rutile stannic oxide, ruthenium-on-tin substitution by DD-RSH-CAM => emission FWHM at 300 K for hole capture in charge state 0 0.59 eV
beta-gallium(III) oxide [C2/m, #12], magnesium-on-gallium substitution, 4i Wyckoff site, 6 O neighbours, mean distance 2.00 Å by hybrid DFT (HSE06) (remark: a lower state may be missing; not checked against measurements) => photoluminescence linewidth at 300 K for recombination of a conduction-band electron with the defect in charge state 0 0.70 eV
rock-salt magnesia, zirconium-on-magnesium substitution by hybrid DFT (HSE06) => emission FWHM at 300 K for hole capture in charge state +1 0.78 eV
wurtzite cadmium sulphide, tantalum-on-cadmium substitution by hybrid DFT (HSE06) => photoluminescence linewidth at 300 K for recombination of a conduction-band electron with the defect in charge state +3 0.36 eV
ferroelectric LiNbO3 [R3c], Y on Li's site by hybrid DFT (HSE06) => emission FWHM at 300 K for hole capture in charge state +1 0.45 eV
magnesium aluminum oxide spinel, carbon-on-oxygen substitution by hybrid DFT (HSE06) => emission FWHM at 300 K for hole capture in charge state -1 0.77 eV
α-silicon nitride [P31c, #159], lanthanum-on-silicon substitution, 6c Wyckoff site, 4 N neighbors, mean distance 1.74 Å by hybrid DFT (HSE06) (remark: not checked against measurements) => photoluminescence linewidth at 300 K for recombination of a conduction-band electron with the defect in charge state 0 0.73 eV
zinc-blende aluminum arsenide [F-43m, #216], hafnium-on-aluminum substitution by DD-RSH-CAM (remark: this method missed its lab check on levels) => emission FWHM at 300 K for hole capture in charge state 0 0.23 eV
3C-SiC [F-43m], Ni on Si's site by DD-RSH-CAM (remark: this method missed its lab check on levels) => photoluminescence linewidth at 300 K for recombination of a conduction-band electron with the defect in charge state 0 0.36 eV
zinc-blende GaP [F-43m], Mo on Ga's site by DD-RSH-CAM => photoluminescence linewidth at 300 K for recombination of a conduction-band electron with the defect in charge state +1 0.19 eV
zinc-blende GeSi, tungsten-on-germanium substitution by DD-RSH-CAM => emission FWHM at 300 K for hole capture in charge state -1 0.21 eV
Al7N8Sc [Cm, #8], silicon-on-scandium substitution, chemically ordered alloy by DD-RSH-CAM (remark: this method missed its lab check on levels) => emission FWHM at 300 K for hole capture in charge state 0 0.70 eV
rhombohedral BTO, strontium-on-titanium substitution by hybrid DFT (HSE06) => photoluminescence linewidth at 300 K for recombination of a conduction-band electron with the defect in charge state -1 0.75 eV
alpha-quartz silicon dioxide, scandium-on-silicon substitution by DD-RSH-CAM (remark: this method missed its lab check on levels) => photoluminescence linewidth at 300 K for recombination of a conduction-band electron with the defect in charge state 0 0.96 eV
c-boron arsenide, hydrogen-on-arsenic substitution by hybrid DFT (HSE06) => emission FWHM at 300 K for hole capture in charge state -1 0.21 eV
Al7InN8 [Cm, #8], chlorine interstitial, chemically ordered alloy by DD-RSH-CAM (remark: a lower state may be missing; not converged with the cell's size; a charge may not be stable; this method missed its lab check on levels) => emission FWHM at 300 K for hole capture in charge state -1 0.66 eV
ferroelectric LiTaO3 [R3c], H on O's site by hybrid DFT (HSE06) (remark: this method missed its lab check on levels) => emission FWHM at 300 K for hole capture in charge state 0 0.72 eV
HZO (HfZrO4) [P-1, #2], tantalum interstitial, chemically ordered alloy by hybrid DFT (HSE06) (remark: a lower state may be missing; this method missed its lab check on levels) => emission FWHM at 300 K for hole capture in charge state +3 0.59 eV
alpha-Al2O3 [R-3c], P on O's site by DD-RSH-CAM (remark: this method missed its lab check on levels) => emission FWHM at 300 K for hole capture in charge state -1 0.80 eV
α-aluminium fluoride [R-3c, #167], nickel-on-aluminum substitution by DD-RSH-CAM (remark: this method missed its lab check on levels) => photoluminescence linewidth at 300 K for recombination of a conduction-band electron with the defect in charge state 0 0.92 eV
2H-molybdenum disulphide [P6_3/mmc, #194], rhenium-on-molybdenum substitution by DD-RSH-CAM => emission FWHM at 300 K for hole capture in charge state 0 0.24 eV
cubic STO, molybdenum-on-titanium substitution by hybrid DFT (HSE06) (remark: a charge may not be stable) => emission FWHM at 300 K for hole capture in charge state +1 0.72 eV
2H-tungsten diselenide [P6_3/mmc, #194], rhenium-on-tungsten substitution by DD-RSH-CAM => emission FWHM at 300 K for hole capture in charge state 0 0.28 eV
sinoite (disilicon dinitride oxide), cobalt-on-silicon substitution by hybrid DFT (HSE06) (remark: this method missed its lab check on levels) => emission FWHM at 300 K for hole capture in charge state -2 0.70 eV